First-principles data

non-crystalline In-Ga oxide of metal composition In:Ga = 3:1, O atom (bonded to 3 In; to 3 In and 1 Ga without the defect; 2.90 Å from the defect) at an O vacancy (charge 0; the missing O was bonded to 4 In; nearest metals In at 1.7 Å, In at 2.3 Å, In at 2.6 Å, In at 2.7 Å and Ga at 2.9 Å) | LAK on r²SCAN geometries (remark: such values missed their lab check; a learned potential made the glass; it may ionize in a larger cell) | C_Q (e²qQ/h) of ¹⁷O -2.95 MHz